Computed values

α-cristobalite SiO2(101) with 4.9 single silanols per nm², reaction O-WF5* + H2S → O-WF4(SH)* + HF (co-reactant's ligand exchange; following O-H* + WF6 → O-WF5* + HF; the grafted W is bonded to one O of the surface), 1.63 nm² cell / r2SCAN+rVV10 / theoretical initial band gap E_g of the thin slab with its surface states 3.35 eV / theoretical thin-slab band gap including surface states at the transition state 2.89 eV / theoretical thin-slab band gap including surface states after the reaction and removal of any gaseous product 2.52 eV
otherwise clean Ge(001)-2×1, strained by −3.0% in its plane, reaction SiH3* → SiH2* + H* (decomposition of an adsorbed fragment; the group's H moves to a surface Ge atom that is three or more bonds from its site, and its Si atom bonds to a surface Ge atom that is two bonds from its site) at the two atoms of one dimer (Ge-SiH3 and Ge-H), 2.41 nm² cell / RPBE//r2SCAN+rVV10 (remark: not checked against measurements; a state with two lone dangling bonds may have a lower, spin-polarized form) / energy of reaction 0.61 eV
gaseous Co(C13H15)2 (C13H15 has SMILES CC(C)(C)[c-]1ccc2ccccc21), derived from the crystal (space group P21/c, 2 formula units per primitive cell) / rev-vdW-DF2 / dipole moment magnitude 0.00 D
cubic boron arsenide (No. 216), As_B–H_i pair, charge +1, C3v symmetry, atom: the defect's H, with 1 As as neighbours / r²SCAN (remark: the cell may be too small) / maximum eigenvalue of the atom's 3×3 on-site Hessian block (all other atoms frozen) 15.6 eV/Å² / second-largest eigenvalue of the single-atom Hessian (all other atoms frozen) 4.53 eV/Å² / on-site IFC (softest axis, other atoms fixed) 4.52 eV/Å² / H − D isotopic difference in harmonic zero-point vibrational energy (ZPVE) 77 meV
amorphous Ga-Zn-O with Ga:Zn = 1:2, O atom (bonded to 4 Zn; 3.25 Å from the defect) at an O vacancy (charge 0; the missing O was bonded to 4 Zn; nearest metals Zn at 1.7 Å, Zn at 1.8 Å, Zn at 2.0 Å, Zn at 3.1 Å and Zn at 3.3 Å) / HSE06 on r2SCAN geometries (remark: such values missed their lab check; a learned potential made the glass) / ¹⁷O quadrupolar coupling constant C_Q -1.56 MHz
substrate-free ultrathin film of anatase-type TiO2 (parent space group I41/amd, (101) orientation, 6 cation layers), 2×1, no adsorbates, 2 Lu_Ti + 1 V_O / 39 Å², dopants mid-film / r2SCAN+rVV10 (remark: not checked against measurements) / solution energy (taking up bixbyite Lu2O3 and giving off rutile TiO2) 1.093 eV per Lu / absolute change on doping in the vacuum-level difference between the two faces 0.51 eV
aluminum nitride, Tc_Al defect, net charge +2, S = 1 spin state, roughly trigonal (C_3v) / PBEsol on HSE06 geometries / N↑ − N↓ summed over all Al atoms 0.16 electrons / N↑ − N↓ summed over all N atoms 0.52 electrons / N↑ − N↓ summed over all Tc atoms 1.32 electrons
solution-phase equilibrium [Zr(H3SiO4)(OH)(H2O)6]²⁺ ⇌ [Zr(H3SiO4)(OH)2(H2O)3]⁺ + H⁺ + 2 H2O (solvent: water), ligand, in any protonation state: silicate / r2SCAN-D4/SMD//B3LYP-D4 with no outer waters and a literature proton hydration energy (remark: the same calculation in ωB97M-V/SMD missed its lab check; the method's mean absolute error on like measurements is 4.0 log units) / acid ionization constant (pK_a) at 25 °C -5.0